First-principles data

Q: What does the study of a defect (r2SCAN+rVV10, along one configuration coordinate) give for a nitrogen-for-oxygen substitution (NO) in Mo₂PtO₈ [P2/c, #13] (remark: relaxed again to an a axis 9% shorter than its try's)?
A: The room-temperature spectral width of the acceptor emission is 0.51 eV and the defect electron-phonon coupling strength (Huang-Rhys S) is 11.9.